A cobalt dopant on an indium site (site 1 of 2) in indium antimonide-IV [Cmcm] (substitution level 1/12) was studied in vdW-DF2, where its N(E) within ~0.4 eV of E_F equals 0.470 states/eV per atom.